{"compound": "hcp Ru(10-10) under a thin melt-quenched Si3N4 layer", "system": "layer of 46 atoms per nm², mean of 2 samples, cut with its top layer 0.78 Å above the next, 92 Å² surface cell", "method": "r²SCAN", "remark": "a learned potential made the layer", "mean Ru-N nearest-neighbour distance for bonds between added atoms and the substrate [Å]": 2.06, "mean Ru-Si nearest-neighbour distance for bonds between added atoms and the substrate [Å]": 2.68}
{"compound": "hcp Ru(10-10) under a thin melt-quenched TaN layer", "system": "layer of 43 atoms per nm², mean of 2 samples, cut with its top layer 0.78 Å above the next, 92 Å² surface cell", "method": "r²SCAN", "remark": "a learned potential made the layer", "mean Ru-N nearest-neighbour distance for bonds between added atoms and the substrate [Å]": 2.27, "mean Ru-Ta nearest-neighbour distance for bonds between added atoms and the substrate [Å]": 2.88}